Relaxed structures from a DFT study of interstitial He at the 1/2⟨110⟩ edge dislocation in Rh (Fm-3m)

They can include metastable forms and reference structures, such as a clean host or a free molecule. Learned potentials proposed many of the starting structures, and made any amorphous part.

The defect in the dipole's cell (HeRh744), relaxed in PBEsol with the first 506 atoms held:
745
Lattice="41.6992 0 0 0.0692 26.1953 2.3156 0 0 9.2623" pbc="T T T"
Rh 16.78 1.034 0.742
Rh 14 1.176 0.719
Rh 38.925 1.153 0.724
Rh 0.006 1.285 0.7
Rh 11.214 1.309 0.691
Rh 2.791 1.379 0.671
Rh 5.601 1.407 0.656
Rh 8.422 1.389 0.664
Rh 22.491 7.32 0.716
Rh 25.157 7.276 0.715
Rh 27.825 7.275 0.715
Rh 30.493 7.317 0.715
Rh 19.832 7.403 0.717
Rh 33.156 7.396 0.716
Rh 17.188 7.516 0.725
Rh 35.806 7.503 0.72
Rh 38.43 7.634 0.739
Rh 19.55 0.901 0.766
Rh 14.578 7.658 0.751
Rh 12.017 7.824 0.811
Rh 41.007 7.792 0.788
Rh 1.848 7.905 0.868
Rh 4.384 7.889 0.949
Rh 9.481 7.899 0.9
Rh 6.939 7.875 0.963
Rh 7.033 3.547 1.344
Rh 12.718 3.399 1.441
Rh 1.308 3.503 1.411
Rh 9.903 3.521 1.391
Rh 4.162 3.551 1.354
Rh 23.738 2.932 1.529
Rh 20.998 3.008 1.517
Rh 18.252 3.119 1.499
Rh 37.447 3.234 1.481
Rh 15.493 3.253 1.474
Rh 40.213 3.371 1.452
Rh 21.224 9.548 1.485
Rh 23.859 9.484 1.477
Rh 26.498 9.463 1.474
Rh 29.138 9.481 1.477
Rh 31.776 9.541 1.483
Rh 18.597 9.649 1.496
Rh 34.407 9.638 1.492
Rh 15.987 9.783 1.515
Rh 37.022 9.764 1.509
Rh 13.395 9.936 1.548
Rh 39.62 9.91 1.537
Rh 18.775 16.253 1.508
Rh 16.181 16.405 1.539
Rh 0.509 10.043 1.577
Rh 3.093 10.103 1.615
Rh 5.663 10.103 1.632
Rh 8.229 10.099 1.623
Rh 10.809 10.058 1.59
Rh 13.569 16.535 1.557
Rh 0.388 16.619 1.567
Rh 10.941 16.633 1.568
Rh 3.026 16.684 1.574
Rh 5.665 16.708 1.577
Rh 8.304 16.691 1.575
Rh 5.607 5.671 1.94
Rh 2.731 5.662 2.002
Rh 8.459 5.662 1.965
Rh 11.401 5.601 2.108
Rh 16.992 5.339 2.244
Rh 35.967 5.327 2.25
Rh 14.24 5.472 2.208
Rh 38.702 5.452 2.223
Rh 41.498 5.583 2.156
Rh 22.575 11.704 2.241
Rh 7.062 25.436 2.25
Rh 22.426 5.138 2.272
Rh 25.132 5.09 2.277
Rh 27.836 5.09 2.277
Rh 30.541 5.136 2.273
Rh 19.714 5.225 2.262
Rh 33.25 5.219 2.264
Rh 19.958 11.789 2.258
Rh 17.351 11.916 2.278
Rh 38.263 12.043 2.299
Rh 14.754 12.065 2.305
Rh 12.157 12.201 2.336
Rh 40.862 12.181 2.328
Rh 17.592 18.531 2.305
Rh 14.976 18.669 2.328
Rh 1.667 18.846 2.336
Rh 12.33 18.779 2.334
Rh 4.334 18.893 2.336
Rh 7.002 18.897 2.336
Rh 9.669 18.858 2.336
Rh 18.145 25.012 2.33
Rh 15.367 25.154 2.306
Rh 12.598 25.284 2.283
Rh 40.458 25.262 2.287
Rh 1.52 25.368 2.266
Rh 4.286 25.429 2.251
Rh 9.834 25.385 2.261
Rh 1.765 12.274 2.36
Rh 4.365 12.309 2.383
Rh 6.959 12.308 2.386
Rh 9.555 12.281 2.368
Rh 15.391 1.105 3.046
Rh 12.607 1.247 3.021
Rh 40.314 1.221 3.028
Rh 1.398 1.339 3
Rh 4.191 1.401 2.976
Rh 7.014 1.404 2.972
Rh 9.82 1.358 2.991
Rh 23.824 7.293 3.031
Rh 26.491 7.27 3.03
Rh 29.16 7.291 3.031
Rh 21.16 7.357 3.032
Rh 31.826 7.352 3.031
Rh 34.484 7.447 3.033
Rh 18.507 7.456 3.035
Rh 15.878 7.583 3.05
Rh 37.122 7.566 3.042
Rh 21.312 13.932 3.018
Rh 20.932 0.843 3.093
Rh 18.166 0.966 3.069
Rh 13.291 7.742 3.093
Rh 39.725 7.71 3.074
Rh 0.58 7.864 3.14
Rh 18.713 14.05 3.051
Rh 16.117 14.2 3.079
Rh 13.514 14.338 3.102
Rh 39.507 14.319 3.099
Rh 0.423 14.427 3.116
Rh 10.9 14.44 3.12
Rh 3.044 14.491 3.131
Rh 5.663 14.512 3.139
Rh 8.281 14.496 3.134
Rh 16.527 20.783 3.133
Rh 13.798 20.905 3.111
Rh 0.26 20.987 3.099
Rh 11.084 21.003 3.098
Rh 2.967 21.057 3.092
Rh 5.671 21.086 3.089
Rh 8.376 21.067 3.091
Rh 3.115 7.908 3.229
Rh 10.748 7.88 3.169
Rh 19.302 20.645 3.183
Rh 5.66 7.875 3.282
Rh 8.213 7.888 3.255
Rh 2.727 3.541 3.696
Rh 5.598 3.55 3.658
Rh 8.47 3.543 3.677
Rh 11.318 3.47 3.736
Rh 22.369 2.965 3.84
Rh 19.627 3.06 3.824
Rh 16.875 3.184 3.803
Rh 14.108 3.325 3.774
Rh 38.828 3.302 3.783
Rh 41.604 3.441 3.75
Rh 22.541 9.511 3.796
Rh 25.179 9.468 3.791
Rh 27.818 9.467 3.79
Rh 30.457 9.506 3.795
Rh 19.909 9.594 3.805
Rh 33.093 9.586 3.803
Rh 17.29 9.713 3.82
Rh 35.717 9.698 3.815
Rh 38.323 9.835 3.837
Rh 14.689 9.859 3.846
Rh 20.069 16.18 3.804
Rh 17.48 16.331 3.841
Rh 1.567 23.199 3.843
Rh 9.782 23.215 3.841
Rh 4.304 23.256 3.836
Rh 7.043 23.263 3.835
Rh 12.102 10.006 3.884
Rh 40.914 9.983 3.872
Rh 1.802 10.084 3.913
Rh 4.38 10.106 3.942
Rh 6.945 10.101 3.946
Rh 9.517 10.087 3.924
Rh 14.877 16.474 3.865
Rh 12.256 16.589 3.879
Rh 40.77 16.573 3.879
Rh 1.706 16.656 3.886
Rh 4.346 16.701 3.892
Rh 6.985 16.704 3.892
Rh 9.623 16.667 3.887
Rh 18.038 22.864 3.904
Rh 15.274 23.003 3.876
Rh 12.524 23.124 3.856
Rh 9.921 5.642 4.338
Rh 4.181 5.672 4.271
Rh 7.027 5.668 4.258
Rh 1.252 5.631 4.398
Rh 15.623 5.404 4.545
Rh 12.839 5.542 4.488
Rh 40.089 5.519 4.515
Rh 23.779 5.109 4.591
Rh 26.484 5.084 4.593
Rh 29.188 5.107 4.591
Rh 21.071 5.178 4.583
Rh 31.895 5.173 4.585
Rh 18.355 5.279 4.57
Rh 34.607 5.27 4.573
Rh 37.33 5.388 4.554
Rh 21.266 11.741 4.565
Rh 23.885 11.679 4.55
Rh 18.653 11.848 4.583
Rh 16.052 11.989 4.606
Rh 36.964 11.971 4.602
Rh 13.456 12.138 4.636
Rh 39.562 12.115 4.629
Rh 18.882 18.449 4.597
Rh 16.289 18.604 4.635
Rh 13.655 18.728 4.648
Rh 16.755 25.083 4.633
Rh 13.981 25.221 4.61
Rh 0.14 25.319 4.592
Rh 11.216 25.34 4.587
Rh 2.901 25.405 4.573
Rh 5.673 25.44 4.565
Rh 8.449 25.417 4.569
Rh 0.464 12.235 4.659
Rh 10.856 12.248 4.668
Rh 3.066 12.298 4.689
Rh 5.662 12.311 4.703
Rh 8.256 12.3 4.695
Rh 0.334 18.808 4.651
Rh 11.001 18.823 4.651
Rh 3 18.874 4.652
Rh 5.669 18.9 4.652
Rh 8.336 18.883 4.652
Rh 19.538 24.941 4.658
Rh 0.006 1.285 5.331
Rh 11.214 1.309 5.322
Rh 2.791 1.379 5.302
Rh 5.601 1.407 5.287
Rh 8.422 1.389 5.295
Rh 22.491 7.32 5.347
Rh 25.157 7.276 5.346
Rh 27.825 7.275 5.346
Rh 30.493 7.317 5.347
Rh 19.832 7.403 5.348
Rh 33.156 7.396 5.347
Rh 20.012 13.984 5.35
Rh 19.55 0.901 5.397
Rh 16.78 1.034 5.373
Rh 14 1.176 5.35
Rh 38.925 1.153 5.355
Rh 17.188 7.516 5.356
Rh 35.806 7.503 5.351
Rh 38.43 7.634 5.37
Rh 14.578 7.658 5.382
Rh 12.017 7.824 5.443
Rh 41.007 7.792 5.419
Rh 17.415 14.124 5.381
Rh 14.817 14.272 5.407
Rh 12.208 14.394 5.427
Rh 40.813 14.378 5.423
Rh 1.733 14.465 5.44
Rh 9.59 14.474 5.443
Rh 15.16 20.847 5.436
Rh 1.614 21.026 5.41
Rh 9.729 21.04 5.409
Rh 12.44 20.958 5.419
Rh 4.32 21.077 5.406
Rh 7.023 21.083 5.405
Rh 1.848 7.905 5.5
Rh 9.481 7.899 5.531
Rh 4.354 14.506 5.452
Rh 6.972 14.509 5.454
Rh 17.906 20.715 5.468
Rh 4.384 7.889 5.58
Rh 6.939 7.875 5.594
Rh 1.308 3.503 6.042
Rh 7.033 3.547 5.975
Rh 9.903 3.521 6.022
Rh 4.162 3.551 5.985
Rh 20.998 3.008 6.148
Rh 18.252 3.119 6.13
Rh 37.447 3.234 6.112
Rh 15.493 3.252 6.105
Rh 12.718 3.399 6.072
Rh 40.213 3.371 6.083
Rh 21.224 9.548 6.116
Rh 23.859 9.484 6.108
Rh 26.498 9.463 6.105
Rh 29.138 9.481 6.108
Rh 31.776 9.541 6.114
Rh 18.597 9.649 6.127
Rh 34.407 9.638 6.123
Rh 15.987 9.783 6.147
Rh 37.022 9.764 6.14
Rh 18.775 16.253 6.139
Rh 5.673 23.266 6.15
Rh 23.738 2.932 6.16
Rh 13.395 9.936 6.179
Rh 39.62 9.91 6.169
Rh 0.509 10.043 6.208
Rh 3.093 10.103 6.246
Rh 10.809 10.058 6.221
Rh 16.181 16.405 6.17
Rh 13.569 16.535 6.188
Rh 0.388 16.619 6.198
Rh 10.941 16.633 6.199
Rh 3.026 16.684 6.205
Rh 5.665 16.708 6.208
Rh 8.304 16.691 6.206
Rh 19.427 22.79 6.237
Rh 16.654 22.935 6.205
Rh 13.897 23.066 6.181
Rh 0.198 23.155 6.166
Rh 2.935 23.233 6.154
Rh 8.413 23.245 6.153
Rh 11.152 23.174 6.163
Rh 5.663 10.103 6.263
Rh 8.229 10.099 6.254
Rh 2.731 5.662 6.633
Rh 5.607 5.671 6.571
Rh 8.459 5.662 6.597
Rh 11.401 5.601 6.739
Rh 14.24 5.472 6.839
Rh 41.498 5.583 6.787
Rh 22.426 5.138 6.903
Rh 25.132 5.09 6.908
Rh 27.836 5.09 6.908
Rh 30.541 5.136 6.904
Rh 19.714 5.225 6.893
Rh 33.25 5.219 6.895
Rh 16.992 5.339 6.875
Rh 35.967 5.327 6.881
Rh 38.702 5.452 6.854
Rh 22.575 11.704 6.872
Rh 19.958 11.789 6.889
Rh 17.351 11.916 6.909
Rh 38.263 12.043 6.93
Rh 14.754 12.065 6.936
Rh 17.592 18.531 6.936
Rh 15.367 25.154 6.937
Rh 12.598 25.284 6.914
Rh 40.458 25.262 6.919
Rh 1.52 25.368 6.897
Rh 4.286 25.429 6.883
Rh 7.062 25.436 6.881
Rh 9.834 25.385 6.892
Rh 12.157 12.201 6.967
Rh 40.862 12.181 6.959
Rh 1.765 12.274 6.991
Rh 4.365 12.309 7.014
Rh 6.959 12.308 7.017
Rh 9.555 12.281 6.999
Rh 14.976 18.669 6.959
Rh 1.667 18.846 6.967
Rh 12.33 18.779 6.965
Rh 4.334 18.893 6.967
Rh 7.002 18.897 6.967
Rh 9.669 18.858 6.967
Rh 18.145 25.012 6.961
Rh 1.398 1.339 7.631
Rh 4.191 1.401 7.607
Rh 7.014 1.404 7.603
Rh 9.82 1.358 7.622
Rh 21.312 13.932 7.649
Rh 20.932 0.843 7.724
Rh 18.166 0.966 7.7
Rh 15.391 1.105 7.677
Rh 12.607 1.247 7.652
Rh 40.314 1.221 7.659
Rh 23.824 7.293 7.662
Rh 26.491 7.27 7.661
Rh 29.16 7.291 7.662
Rh 21.16 7.357 7.663
Rh 31.826 7.352 7.662
Rh 34.484 7.447 7.663
Rh 18.507 7.456 7.666
Rh 15.878 7.583 7.681
Rh 37.122 7.566 7.673
Rh 13.291 7.742 7.723
Rh 39.725 7.71 7.705
Rh 18.713 14.05 7.682
Rh 16.117 14.2 7.711
Rh 13.514 14.338 7.733
Rh 39.507 14.319 7.73
Rh 0.423 14.427 7.747
Rh 13.798 20.905 7.742
Rh 0.26 20.987 7.73
Rh 11.084 21.003 7.729
Rh 2.967 21.057 7.723
Rh 5.671 21.086 7.721
Rh 8.376 21.067 7.722
Rh 0.58 7.864 7.771
Rh 10.748 7.88 7.8
Rh 10.9 14.44 7.751
Rh 3.044 14.491 7.762
Rh 5.663 14.512 7.77
Rh 8.281 14.496 7.765
Rh 19.302 20.645 7.814
Rh 16.527 20.783 7.764
Rh 3.115 7.909 7.86
Rh 5.66 7.875 7.913
Rh 8.213 7.888 7.885
Rh 2.727 3.541 8.327
Rh 5.598 3.55 8.288
Rh 8.47 3.543 8.308
Rh 16.874 3.183 8.434
Rh 14.108 3.325 8.405
Rh 38.828 3.302 8.414
Rh 41.604 3.441 8.381
Rh 11.318 3.469 8.366
Rh 22.541 9.511 8.427
Rh 25.179 9.468 8.421
Rh 27.818 9.467 8.421
Rh 30.457 9.506 8.426
Rh 19.909 9.594 8.436
Rh 33.093 9.586 8.434
Rh 35.717 9.698 8.446
Rh 20.069 16.18 8.434
Rh 22.369 2.965 8.471
Rh 19.627 3.06 8.455
Rh 17.29 9.713 8.451
Rh 38.323 9.835 8.468
Rh 14.689 9.859 8.477
Rh 12.102 10.006 8.515
Rh 40.914 9.983 8.503
Rh 1.802 10.084 8.544
Rh 17.48 16.331 8.471
Rh 14.877 16.474 8.496
Rh 12.256 16.589 8.51
Rh 40.77 16.573 8.51
Rh 1.706 16.656 8.517
Rh 4.346 16.701 8.523
Rh 6.985 16.704 8.523
Rh 9.623 16.667 8.518
Rh 18.038 22.864 8.535
Rh 15.274 23.003 8.507
Rh 12.524 23.124 8.487
Rh 1.567 23.199 8.474
Rh 9.782 23.215 8.472
Rh 4.304 23.256 8.467
Rh 7.043 23.263 8.466
Rh 4.38 10.106 8.573
Rh 6.945 10.101 8.577
Rh 9.517 10.087 8.555
Rh 4.181 5.672 8.902
Rh 7.027 5.668 8.889
Rh 1.251 5.631 9.029
Rh 9.921 5.642 8.969
Rh 12.839 5.542 9.119
Rh 40.089 5.519 9.145
Rh 23.779 5.109 9.221
Rh 26.484 5.084 9.224
Rh 29.188 5.107 9.222
Rh 21.071 5.178 9.214
Rh 31.895 5.173 9.216
Rh 18.355 5.279 9.201
Rh 34.607 5.27 9.204
Rh 15.623 5.404 9.176
Rh 37.33 5.388 9.185
Rh 21.266 11.741 9.196
Rh 23.885 11.679 9.181
Rh 18.653 11.848 9.214
Rh 16.052 11.989 9.237
Rh 36.964 11.971 9.233
Rh 18.882 18.449 9.228
Rh 13.981 25.221 9.241
Rh 0.14 25.319 9.223
Rh 11.216 25.34 9.218
Rh 2.901 25.405 9.204
Rh 5.673 25.44 9.196
Rh 8.449 25.417 9.2
Rh 13.456 12.138 9.266
Rh 39.562 12.115 9.259
Rh 0.464 12.235 9.29
Rh 10.856 12.248 9.299
Rh 3.066 12.298 9.32
Rh 5.662 12.311 9.334
Rh 8.256 12.3 9.326
Rh 16.289 18.604 9.266
Rh 13.655 18.728 9.279
Rh 0.334 18.808 9.282
Rh 11.001 18.823 9.282
Rh 3 18.874 9.282
Rh 5.669 18.9 9.283
Rh 8.336 18.883 9.282
Rh 19.538 24.941 9.289
Rh 16.755 25.083 9.264
Rh 20.012 13.984 9.981
Rh 17.415 14.124 10.012
Rh 14.817 14.272 10.038
Rh 1.614 21.026 10.041
Rh 9.729 21.04 10.04
Rh 12.44 20.958 10.05
Rh 4.32 21.078 10.036
Rh 7.023 21.083 10.036
Rh 12.208 14.394 10.057
Rh 40.813 14.378 10.054
Rh 1.733 14.465 10.071
Rh 4.354 14.506 10.083
Rh 6.972 14.509 10.085
Rh 9.59 14.474 10.074
Rh 17.906 20.715 10.099
Rh 15.16 20.847 10.066
Rh 16.654 22.935 10.836
Rh 13.897 23.066 10.812
Rh 0.198 23.155 10.796
Rh 2.935 23.233 10.785
Rh 8.413 23.245 10.784
Rh 11.152 23.174 10.794
Rh 5.673 23.266 10.781
Rh 19.427 22.79 10.867
Rh 36.156 1.025 0.739
Rh 25.075 0.748 0.802
Rh 27.866 0.723 0.793
Rh 22.308 0.802 0.789
Rh 30.626 0.781 0.774
Rh 33.385 0.891 0.753
Rh 29.074 16.049 1.447
Rh 23.938 16.064 1.44
Rh 26.505 16.056 1.429
Rh 26.481 2.9 1.529
Rh 29.216 2.925 1.525
Rh 31.951 3.001 1.513
Rh 34.693 3.109 1.497
Rh 21.359 16.121 1.47
Rh 31.66 16.112 1.479
Rh 34.248 16.249 1.513
Rh 36.844 16.39 1.54
Rh 39.458 16.517 1.557
Rh 25.22 18.275 2.121
Rh 27.764 18.267 2.141
Rh 25.194 11.661 2.232
Rh 27.813 11.659 2.233
Rh 30.434 11.695 2.245
Rh 30.313 18.248 2.184
Rh 22.689 18.264 2.181
Rh 33.053 11.781 2.26
Rh 35.662 11.903 2.276
Rh 20.157 18.366 2.254
Rh 32.848 18.374 2.263
Rh 35.439 18.524 2.307
Rh 38.063 18.651 2.324
Rh 40.707 18.761 2.333
Rh 32.139 24.863 2.33
Rh 34.933 25.011 2.317
Rh 37.701 25.143 2.303
Rh 23.703 24.8 2.388
Rh 26.497 24.781 2.408
Rh 29.351 24.754 2.367
Rh 20.922 24.882 2.359
Rh 37.541 1.09 3.047
Rh 23.911 13.869 2.994
Rh 26.505 13.853 2.986
Rh 29.102 13.862 2.999
Rh 31.705 13.924 3.025
Rh 26.477 0.722 3.112
Rh 29.246 0.74 3.102
Rh 23.691 0.768 3.114
Rh 32.005 0.831 3.079
Rh 34.772 0.96 3.062
Rh 34.305 14.046 3.053
Rh 36.904 14.183 3.076
Rh 33.847 20.644 3.108
Rh 36.564 20.772 3.103
Rh 39.264 20.887 3.101
Rh 31.031 20.501 3.212
Rh 22.179 20.538 3.319
Rh 25.044 20.497 3.437
Rh 27.807 20.488 3.494
Rh 25.224 16.058 3.747
Rh 25.112 2.909 3.845
Rh 27.849 2.905 3.843
Rh 30.582 2.955 3.836
Rh 33.32 3.052 3.821
Rh 36.069 3.172 3.805
Rh 22.651 16.082 3.769
Rh 27.789 16.054 3.752
Rh 30.364 16.076 3.776
Rh 32.951 16.178 3.811
Rh 35.544 16.321 3.843
Rh 38.148 16.456 3.864
Rh 20.816 22.722 3.943
Rh 32.268 22.718 3.895
Rh 35.044 22.867 3.881
Rh 37.796 22.992 3.867
Rh 40.533 23.106 3.855
Rh 23.634 22.642 4.003
Rh 26.454 22.637 4.042
Rh 29.429 22.556 3.962
Rh 26.497 18.275 4.436
Rh 26.503 11.655 4.546
Rh 21.426 18.3 4.534
Rh 23.955 18.261 4.462
Rh 29.049 18.267 4.464
Rh 29.123 11.671 4.554
Rh 31.744 11.733 4.568
Rh 34.359 11.838 4.582
Rh 31.578 18.293 4.551
Rh 34.143 18.454 4.6
Rh 36.75 18.588 4.63
Rh 39.382 18.71 4.645
Rh 33.542 24.94 4.64
Rh 36.318 25.078 4.625
Rh 39.082 25.204 4.61
Rh 27.95 24.739 4.693
Rh 22.313 24.832 4.691
Rh 25.099 24.783 4.717
Rh 30.747 24.802 4.659
Rh 27.801 13.849 5.305
Rh 22.612 13.893 5.321
Rh 25.209 13.857 5.304
Rh 30.403 13.889 5.326
Rh 25.083 0.739 5.429
Rh 27.864 0.725 5.424
Rh 22.309 0.801 5.42
Rh 30.628 0.781 5.406
Rh 33.388 0.894 5.385
Rh 36.156 1.025 5.37
Rh 33.006 13.98 5.356
Rh 35.606 14.109 5.379
Rh 38.206 14.252 5.403
Rh 32.528 20.567 5.397
Rh 35.225 20.709 5.417
Rh 37.915 20.831 5.42
Rh 40.617 20.94 5.414
Rh 20.719 20.582 5.554
Rh 23.627 20.509 5.705
Rh 29.366 20.485 5.746
Rh 26.462 20.492 5.773
Rh 31.95 3.001 6.144
Rh 34.694 3.111 6.129
Rh 21.359 16.121 6.102
Rh 23.939 16.065 6.071
Rh 26.506 16.059 6.062
Rh 29.071 16.052 6.074
Rh 31.658 16.114 6.109
Rh 34.249 16.25 6.141
Rh 26.479 2.901 6.161
Rh 29.215 2.924 6.157
Rh 36.845 16.39 6.17
Rh 39.458 16.517 6.188
Rh 30.84 22.641 6.231
Rh 33.659 22.801 6.209
Rh 36.424 22.932 6.187
Rh 39.165 23.05 6.175
Rh 25.055 22.629 6.344
Rh 27.943 22.595 6.326
Rh 22.219 22.668 6.287
Rh 30.303 18.235 6.837
Rh 22.691 18.266 6.812
Rh 25.226 18.28 6.751
Rh 27.781 18.284 6.754
Rh 25.194 11.661 6.863
Rh 27.812 11.658 6.865
Rh 30.433 11.696 6.876
Rh 33.053 11.781 6.89
Rh 35.662 11.901 6.908
Rh 20.158 18.366 6.885
Rh 32.859 18.378 6.889
Rh 35.446 18.523 6.935
Rh 34.934 25.011 6.948
Rh 37.701 25.142 6.933
Rh 38.066 18.651 6.954
Rh 40.709 18.76 6.963
Rh 23.705 24.797 7.02
Rh 26.526 24.758 7.02
Rh 29.354 24.759 6.995
Rh 20.923 24.881 6.99
Rh 32.145 24.864 6.964
Rh 23.911 13.869 7.625
Rh 26.506 13.855 7.618
Rh 29.102 13.864 7.629
Rh 31.312 20.46 7.612
Rh 26.476 0.725 7.742
Rh 29.249 0.742 7.732
Rh 23.693 0.768 7.743
Rh 32.005 0.833 7.71
Rh 34.772 0.96 7.693
Rh 37.542 1.092 7.679
Rh 31.704 13.922 7.657
Rh 34.306 14.045 7.683
Rh 36.905 14.182 7.707
Rh 33.915 20.642 7.738
Rh 36.586 20.771 7.733
Rh 39.275 20.888 7.732
Rh 22.179 20.539 7.951
Rh 25.035 20.501 8.069
Rh 27.838 20.487 8.076
Rh 36.069 3.172 8.436
Rh 22.651 16.083 8.4
Rh 25.223 16.061 8.379
Rh 27.787 16.052 8.378
Rh 30.363 16.075 8.409
Rh 32.958 16.167 8.437
Rh 25.109 2.913 8.477
Rh 27.848 2.905 8.476
Rh 30.582 2.956 8.466
Rh 33.321 3.053 8.452
Rh 35.547 16.321 8.474
Rh 38.149 16.456 8.496
Rh 35.054 22.869 8.512
Rh 37.798 22.993 8.497
Rh 40.534 23.107 8.486
Rh 23.63 22.644 8.635
Rh 29.336 22.64 8.6
Rh 20.816 22.722 8.574
Rh 32.256 22.72 8.55
Rh 26.487 22.626 8.655
Rh 29.036 18.248 9.117
Rh 23.956 18.261 9.092
Rh 26.497 18.29 9.056
Rh 26.503 11.654 9.178
Rh 29.123 11.672 9.185
Rh 31.744 11.732 9.199
Rh 34.359 11.838 9.214
Rh 21.427 18.3 9.165
Rh 31.593 18.271 9.179
Rh 34.146 18.455 9.235
He 30.319 20.508 9.184
Rh 39.082 25.205 9.242
Rh 36.752 18.586 9.264
Rh 39.384 18.71 9.277
Rh 22.312 24.833 9.322
Rh 25.105 24.779 9.34
Rh 27.927 24.76 9.343
Rh 30.75 24.791 9.293
Rh 33.544 24.941 9.272
Rh 36.319 25.079 9.257
Rh 25.209 13.856 9.934
Rh 27.802 13.852 9.936
Rh 22.611 13.893 9.952
Rh 30.403 13.885 9.958
Rh 33.007 13.976 9.986
Rh 35.606 14.114 10.012
Rh 38.205 14.253 10.034
Rh 35.244 20.709 10.048
Rh 37.918 20.831 10.05
Rh 40.618 20.94 10.046
Rh 32.578 20.549 10.079
Rh 20.712 20.583 10.184
Rh 23.617 20.509 10.337
Rh 26.431 20.498 10.402
Rh 29.11 20.451 10.57
Rh 33.66 22.797 10.838
Rh 36.425 22.934 10.822
Rh 39.165 23.05 10.807
Rh 30.832 22.611 10.872
Rh 22.215 22.669 10.919
Rh 25.049 22.637 10.966
Rh 27.866 22.65 10.988
